Simulation summary

* Bi2 Ce1 Li3 (C2/m, monoclinic): r2SCAN net magnetization 0.2 μB/atom
* Co2PdNi (P-6m2): r2SCAN+SOC net magnetization 1.2 μB/atom
* Cr6 W7(10-11) slab (R-3m, rhombohedral), 4.1 Å film: HISS net magnetization 1.5 μB/atom
* Ni3 Rh1 (Pmmn, orthorhombic): GAM net magnetization 0.8 μB/atom
* α-Co (P6_3/mmc, hexagonal): r2SCAN net magnetization 1.8 μB/atom; vs experiment: saturation moment per atom 1.72 μB (bulk)
* Bi2 Br2 Mg1 Mn1 S4(010) slab (C2/m, monoclinic), 7.8 Å film: r2SCAN (remark: not the ground state) net magnetization 0.5 μB/atom
* Cl6 Cs2 Ru1 (Fm-3m, cubic): AM05 net magnetization 0.2 μB/atom
* F1 Mn1 Ra1 Sb1 (P4/nmm, tetragonal): HSE03 (remark: not the ground state) net magnetization 1.2 μB/atom